First-principles data

compound  symmetry  method  calculated energy band gap [eV]  lab value
K₄ZnAs₂  R-3m  HSE06+D3  1.52  -
pyrite-type CdS₂  Pa-3  DD-r2SCANH with spin-orbit coupling  2.53  -
wurtzite MgSe  P6₃mc  r2SCAN+rVV10  3.33  MgSe (zinc blende, F-43m): band gap = 4.05 eV (300 K)
double perovskite Ca₂AlTaO₆  -  DFT-r2SCAN  4.76  -